{"formula": "Mg/O-terminated diamond(110) stack", "xc": "r²SCAN with HSE06 band edges", "remark": "this method failed its lab check", "n-type SBH [eV]": 3.83, "p-type SBH [eV]": 1.47}
{"formula": "TaSi2 on Si(110), with segregated Ge", "xc": "r²SCAN with HSE06 band edges", "remark": "this method failed its lab check", "n-type SBH [eV]": 0.48, "p-type SBH [eV]": 0.64}
{"formula": "LaGaO3(120)–Pt(111) interface", "xc": "r²SCAN+rVV10 with HSE06 band edges", "n-type SBH [eV]": 2.91}
{"formula": "Na on 6H-SiC(000-1)", "xc": "r²SCAN with HSE06 band edges", "remark": "this method failed its lab check", "n-type SBH [eV]": 2.64, "p-type SBH [eV]": 0.26}
{"formula": "Pd/CdTe(110) stack", "experimental value": "Pd on CdTe: Schottky barrier for electrons 0.86 eV (300 K, n-type)", "xc": "r²SCAN with HSE06 band edges", "remark": "this method failed a lab check: a barrier's change between two contacts on one III–V crystal; this method failed a lab check: a barrier's change between two nitrides or other such compounds on Si or Ge", "n-type SBH [eV]": 0.24, "p-type SBH [eV]": 1.00}
{"formula": "rutile-structured SiO2(110)–Au(001) interface", "experimental value": "Au on SiO2 (amorphous): Schottky barrier for electrons 4.1 eV (film, relative to Al barrier taken as 3.2 eV, MOS C-V flatband voltage)", "xc": "r²SCAN+rVV10 with HSE06 band edges", "n-type SBH [eV]": 3.95}
{"formula": "Os(10-10) contact to 1L GaS", "xc": "r²SCAN+rVV10 with HSE06 band edges", "remark": "the sheet didn't stay whole; this method failed a lab check: a barrier's change between two contacts, against spectra", "n-type SBH [eV]": 1.006, "p-type SBH [eV]": 2.269}
{"formula": "Pd(100) contact to 1L phosphorene", "xc": "r²SCAN+rVV10 with HSE06 band edges", "remark": "this method failed a lab check: a barrier's change between two contacts, against spectra", "n-type SBH [eV]": 0.49, "p-type SBH [eV]": 1.027}
{"formula": "Ni2Ga3/AlN(000-1) stack", "xc": "r²SCAN with HSE06 band edges", "remark": "this method failed its lab check", "n-type SBH [eV]": 2.60, "p-type SBH [eV]": 3.00}
{"formula": "Sc2Si2O7(110)–Tl(0001) interface", "xc": "r²SCAN+rVV10 with HSE06 band edges", "n-type SBH [eV]": 1.54}
{"formula": "Y3Si5 on GaSb(001)", "xc": "r²SCAN with HSE06 band edges", "remark": "this method failed a lab check: a barrier's change between two contacts on one III–V crystal; this method failed a lab check: a barrier's change between two nitrides or other such compounds on Si or Ge", "n-type SBH [eV]": 0.28, "p-type SBH [eV]": 0.26}
{"formula": "bcc Mo(110)/cubic IrP3(100) stack", "xc": "r²SCAN+rVV10 with HSE06 band edges", "remark": "this method failed a lab check: a barrier's change between two metals on one substrate", "n-type SBH [eV]": 0.91, "p-type SBH [eV]": -0.21}
{"formula": "tetragonal Hf3Ge(100)/tetragonal WO3(001) stack", "xc": "r²SCAN+rVV10 with HSE06 band edges", "remark": "this method failed a lab check: a barrier's change between two metals on one substrate", "n-type SBH [eV]": -0.82, "p-type SBH [eV]": 2.48}
{"formula": "Si2N2O(110)–TiN(001) interface", "xc": "r²SCAN+rVV10 with HSE06 band edges", "n-type SBH [eV]": 3.96}
{"formula": "Si0.6Hf0.4O1.71N0.19/Si3Ge gate stack", "xc": "r²SCAN with hybrid band edges", "remark": "a learned potential made the glass; this method failed its lab check", "electron injection barrier [eV]": 2.358, "hole injection barrier [eV]": 3.893}
{"formula": "ErBi/InGaP2(110) stack", "xc": "r²SCAN with HSE06 band edges", "remark": "this method failed its lab check; 4f levels left out", "n-type SBH [eV]": 0.59, "p-type SBH [eV]": 1.14}
{"formula": "P4/mmm TiAl(110) on Fm-3m AgBr(100)", "xc": "r²SCAN+rVV10 with HSE06 band edges", "remark": "this method failed a lab check: a barrier's change between two metals on one substrate", "n-type SBH [eV]": -0.04, "p-type SBH [eV]": 1.98}
{"formula": "bcc W(110)/tetragonal BaO2(001) stack", "xc": "r²SCAN+rVV10 with HSE06 band edges", "remark": "this method failed a lab check: a barrier's change between two metals on one substrate", "n-type SBH [eV]": 3.03, "p-type SBH [eV]": 0.82}
{"formula": "PtCoO2/Ge(100) stack", "xc": "r²SCAN with HSE06 band edges", "remark": "this method failed its lab check", "n-type SBH [eV]": 0.30, "p-type SBH [eV]": 0.36}
{"formula": "TiIr/Ge(100) stack", "xc": "r²SCAN with HSE06 band edges", "remark": "this method failed its lab check", "n-type SBH [eV]": 0.46, "p-type SBH [eV]": 0.19}
{"formula": "P63/mcm Ti5Si3(10-10) on P21 HfZrO4(001) [ferroelectric hafnia (100)]", "xc": "r²SCAN+rVV10 with HSE06 band edges", "remark": "this method failed a lab check: a barrier's change between two metals on one substrate", "n-type SBH [eV]": 1.15, "p-type SBH [eV]": 4.57}
{"formula": "Ni3Sn4/InGaP2(001) stack", "xc": "r²SCAN with HSE06 band edges", "remark": "this method failed its lab check", "n-type SBH [eV]": 0.95, "p-type SBH [eV]": 0.78}
{"formula": "Cr3Ga/AlSb(001) stack", "xc": "r²SCAN with HSE06 band edges", "remark": "this method failed its lab check", "n-type SBH [eV]": 0.72, "p-type SBH [eV]": 0.85}
{"formula": "Fm-3m Al(110) on Pnma MoO3(100)", "xc": "r²SCAN+rVV10 with HSE06 band edges", "remark": "this method failed a lab check: a barrier's change between two metals on one substrate", "n-type SBH [eV]": 0.16, "p-type SBH [eV]": 3.05}